According to r²SCAN, monoclinic Ga₂In₂Au₇ [C2/m] has a spectral extent of optical hyperbolicity of 0.00 eV and an average interband ε₂ between 800 and 2500 nm of 65.
At the r²SCAN+rVV10 level, cubic LaTlFr₂Cl₆ [Fm3̄m] shows an electron effective mass mn* (density of states) of 23 mₑ, an effective density of states in the conduction band at room temperature of 2.8e+21 per cm³, an energy separation to the next conduction band of 0.02 eV, a hole effective mass of 0.67 mₑ, a density of states effective mass of holes of 1.6 mₑ and an effective DOS Nv (T = 300 K) of 5e+19 per cm³.
According to r²SCAN, B2 CoHf has a reflectivity at 450 nm of 48 %, a reflectivity at 550 nm of 42 %, a reflectivity at 633 nm of 41 % and a reflectivity at 650 nm of 41 %.
According to r²SCAN+rVV10, tetragonal AgBaAsS₄ [I4̄] has an in-plane (ab) electron effective mass of 2.7 mₑ and an electron effective mass me* along the c direction of 2.7 mₑ.